r²SCAN predicts that gamma-LiAlSiO₄ has a refractive index for light polarized at θ = 76° from z and φ = 180° from x of 1.563, a refractive index for light polarized at θ = 14° from z and φ = 0° from x of 1.569 and a refractive index for light polarized along the b axis of 1.573. In the lab, LiAlSiO4 (eucryptite) shows a refractive index of 1.572 (single crystal, at 589 nm, in the basal plane, natural mineral).
r²SCAN predicts that orthorhombic GaAlO₃ (Pna2₁) has a refractive index for light polarized along the a axis of 1.858, a refractive index for light polarized along the b axis of 1.849 and a refractive index n_c (E ∥ c) of 1.852.
r²SCAN predicts that triclinic BaAu₂SnSeS₃ (P1) has a refractive index for light polarized at θ = 51° from z and φ = −32° from x of 2.398, a refractive index for light polarized at θ = 89° from z and φ = 58° from x of 2.539 and a refractive index for light polarized at θ = 39° from z and φ = 149° from x of 2.744.
r²SCAN gives Mg2InPN4 (Pmn21) a refractive index for light polarized along the a axis of 2.251, a refractive index for light polarized along the b axis of 2.069 and a refractive index n_c (E ∥ c) of 2.175.
r²SCAN predicts that trigonal Ca₃ZnGe₅O₁₄ (P321) has a refractive index for light polarized perpendicular to the c axis of 1.831 and a refractive index n_c (E ∥ c) of 1.834.
r²SCAN gives tetragonal B₂SeS₂ (I4₁md) a refractive index for light polarized perpendicular to the c axis of 2.514 and a refractive index n_c (E ∥ c) of 2.422.
r²SCAN and r²SCAN+rVV10 gives monoclinic C₄H₁₄Cl₂NO₈Sm (P2₁) a refractive index for light polarized along the b axis of 1.571, a refractive index for light polarized at θ = 76° from z and φ = 0° from x of 1.594 and a refractive index for light polarized at θ = 14° from z and φ = 180° from x of 1.623.
r²SCAN and r²SCAN+rVV10 predicts that orthorhombic Sb₃AsS₆ (Pmc2₁) has a refractive index for light polarized along the a axis of 3.850, a refractive index for light polarized along the b axis of 3.439 and a refractive index n_c (E ∥ c) of 2.797.